PET-OMAD-S+D3(BJ) (machine-learned potential) gives AlSCl (#156) (uniaxial strain ε = +1% along [11̄00]) a lowest optical phonon frequency at Γ (imaginary shown as negative) of 63.76 cm-1.